| Formula | Symmetry | System | Method | Lowest Γ-point phonon frequency excluding acoustic modes (imaginary reported as negative) [cm⁻¹] |
|---|---|---|---|---|
| La$_{2}$YO$_{3}$ | P$\bar{3}$m1 | -1.2% (0001) biaxial strain | MACE-MPA-0 (machine-learned potential) | 97.24 |